DFT results

With r²SCAN+rVV10, we obtain for the (0 1 0) face of ZnC4N2H14Br4 in P2_1/c, monoclinic (remark: the crystal distorts in a learned potential) an EA (semi-local DFT) of 3.26 eV and an E_vac − E_VBM (semilocal DFT) of 6.69 eV. Calculations on the (0 1 0) face of MgHg2S3 in Imm2, orthorhombic with r²SCAN+rVV10 yield an EA (semi-local DFT) of 5.41 eV and an E_vac − E_VBM (semilocal DFT) of 6.34 eV. With r²SCAN+rVV10, we obtain for the (1 0 0) face of PbAuO2 in P-1, triclinic (remark: about 0.4 eV more on a face of like energy) an EA (semi-local DFT) of 4.23 eV and an E_vac − E_VBM (semilocal DFT) of 4.67 eV. With r²SCAN+rVV10, we obtain for the (110) surface of Zn4Te3Se in P-43m an EA (semi-local DFT) of 3.80 eV and an E_vac − E_VBM (semilocal DFT) of 5.44 eV. With r²SCAN+rVV10, we obtain for the (10-14) surface of KSmTe2 in R-3m (remark: 4f levels left out) an EA (semi-local DFT) of 3.28 eV and an E_vac − E_VBM (semilocal DFT) of 4.78 eV. Calculations on the (10-10) face of Mg2Ti3O8 in P6_3mc, hexagonal with r²SCAN+rVV10 (remark: a learned potential puts a cut that couldn't be used 0.15 J/m² lower; the crystal distorts in a learned potential) yield an EA (semi-local DFT) of 4.38 eV and an E_vac − E_VBM (semilocal DFT) of 7.55 eV. With r²SCAN+rVV10, we obtain for the (1 1 0) face of brownmillerite dicalcium aluminate (remark: about 2.2 eV more on a face of like energy) an EA (semi-local DFT) of -0.13 eV and an E_vac − E_VBM (semilocal DFT) of 4.16 eV. Calculations on the (0001) face of K2TeO3 (potassium tellurite) in P-3, trigonal with r²SCAN yield an EA (semi-local DFT) of 0.28 eV and an E_vac − E_VBM (semilocal DFT) of 4.19 eV. Calculations on the (010) surface of Tb2Te3 in Fddd with r²SCAN+rVV10 (remark: 4f levels left out) yield an EA (semi-local DFT) of 4.37 eV and an E_vac − E_VBM (semilocal DFT) of 5.15 eV. Calculations on the (1 0 1) face of Cs2GeO2Se in P-1, triclinic with r²SCAN+rVV10 (remark: about 1.7 eV less on a face of like energy) yield an EA (semi-local DFT) of 1.77 eV and an E_vac − E_VBM (semilocal DFT) of 4.90 eV. Calculations on the (100) surface of Sc2SiO5 in C2/c with r²SCAN (remark: about 0.4 eV more on a face of like energy) yield an EA (semi-local DFT) of 1.82 eV and an E_vac − E_VBM (semilocal DFT) of 6.92 eV. With r²SCAN+rVV10, we obtain for the (0 1 0) face of HgZn2Se3 in Cc, monoclinic an EA (semi-local DFT) of 4.99 eV and an E_vac − E_VBM (semilocal DFT) of 5.85 eV. With r²SCAN, we obtain for the (1 0 -1) face of La2SiO5 (lanthanum oxyorthosilicate) in P2_1/c, monoclinic an EA (semi-local DFT) of 1.10 eV and an E_vac − E_VBM (semilocal DFT) of 6.21 eV. With r²SCAN+rVV10, we obtain for the (11-22) face of Hg3SnO2F6 in P-3m1, trigonal an EA (semi-local DFT) of 5.86 eV and an E_vac − E_VBM (semilocal DFT) of 8.01 eV. With r²SCAN+U+rVV10, we obtain for the (110) surface of CaMnGe2O6 in C2/c an EA (semi-local DFT) of 3.91 eV and an E_vac − E_VBM (semilocal DFT) of 5.76 eV. Calculations on the (110) surface of Al2GeTe in I-42d with r²SCAN+rVV10 yield an EA (semi-local DFT) of 3.77 eV and an E_vac − E_VBM (semilocal DFT) of 5.07 eV. With r²SCAN+rVV10, we obtain for the (11-20) face of BiMg2FeO6 in R3, rhombohedral (remark: from the mean of two faces 0.3 eV apart; a learned potential puts a cut that couldn't be used 0.22 J/m² lower) an EA (semi-local DFT) of 4.99 eV and an E_vac − E_VBM (semilocal DFT) of 6.21 eV. Calculations on the (1 0 5) face of Sr2Cu2CoO2Se2 in I4/mmm, tetragonal with r²SCAN+rVV10 yield an EA (semi-local DFT) of 2.72 eV and an E_vac − E_VBM (semilocal DFT) of 4.04 eV. With r²SCAN+rVV10, we obtain for the (010) surface of Li3PaS4 in P2/c (remark: about 1.4 eV less on a face of like energy) an EA (semi-local DFT) of 4.29 eV and an E_vac − E_VBM (semilocal DFT) of 6.27 eV. With r²SCAN+U+rVV10, we obtain for the (11-20) face of Ni2ScSbO6 in R3, rhombohedral (remark: from the mean of two faces 0.3 eV apart) an EA (semi-local DFT) of 3.95 eV and an E_vac − E_VBM (semilocal DFT) of 7.41 eV. Calculations on the (0 0 1) face of KC4ON3H2 in P2_1/c, monoclinic with r²SCAN+rVV10 yield an EA (semi-local DFT) of 0.91 eV and an E_vac − E_VBM (semilocal DFT) of 5.04 eV. Calculations on the (110) surface of CdSnSb2 in I-42d with r²SCAN+rVV10 yield an EA (semi-local DFT) of 4.49 eV and an E_vac − E_VBM (semilocal DFT) of 4.61 eV. Calculations on the (0 0 1) face of Sr2SmBiO6 in P2_1/c, monoclinic with r²SCAN (remark: from the mean of two faces 1.1 eV apart; about 1.2 eV more on a face of like energy; 4f levels left out) yield an EA (semi-local DFT) of 2.42 eV and an E_vac − E_VBM (semilocal DFT) of 5.22 eV. Calculations on the (0 0 1) face of alumotantite (aluminum tantalate) with r²SCAN yield an EA (semi-local DFT) of 4.23 eV and an E_vac − E_VBM (semilocal DFT) of 8.12 eV. With r²SCAN+rVV10, we obtain for the (0 1 0) face of Tl4AgBr4F in Immm, orthorhombic (remark: about 0.5 eV more on a face of like energy; the crystal distorts in a learned potential) an EA (semi-local DFT) of 3.33 eV and an E_vac − E_VBM (semilocal DFT) of 5.42 eV. Calculations on the (101) surface of BiCdS2Cl in Pnma with r²SCAN+rVV10 yield an EA (semi-local DFT) of 4.18 eV and an E_vac − E_VBM (semilocal DFT) of 6.52 eV. With r²SCAN, we obtain for the (1 0 1) face of CaTa2O6 (calcium metatantalate) in Pmma, orthorhombic (remark: about 0.4 eV less on a face of like energy) an EA (semi-local DFT) of 3.43 eV and an E_vac − E_VBM (semilocal DFT) of 6.73 eV. Calculations on the (110) surface of Cd2GeSiAs4 in I-4 with r²SCAN+rVV10 yield an EA (semi-local DFT) of 4.45 eV and an E_vac − E_VBM (semilocal DFT) of 5.10 eV. Calculations on the (1 1 1) face of cubic scandium oxide with r²SCAN yield an EA (semi-local DFT) of 2.32 eV and an E_vac − E_VBM (semilocal DFT) of 6.76 eV. Experimentally, GaAs (F-43m) has an ionisation energy of 5.5 eV (photoemission threshold). Experimentally, GaAs (cubic, F-43m) has an electron affinity of 4.07 eV. With r²SCAN+rVV10, we obtain for the (10-10) face of wurtzite gallium arsenide in P6_3mc, hexagonal an EA (semi-local DFT) of 4.00 eV and an E_vac − E_VBM (semilocal DFT) of 5.04 eV. Calculations on the (0 1 0) face of wolframite-type scandium tantalate with r²SCAN+rVV10 yield an EA (semi-local DFT) of 2.75 eV and an E_vac − E_VBM (semilocal DFT) of 7.44 eV. Calculations on the (11-20) face of ScIn3S6 in R3, rhombohedral with r²SCAN+rVV10 (remark: about 0.6 eV less on a face of like energy; a learned potential puts a cut that couldn't be used 0.32 J/m² lower) yield an EA (semi-local DFT) of 5.08 eV and an E_vac − E_VBM (semilocal DFT) of 6.97 eV.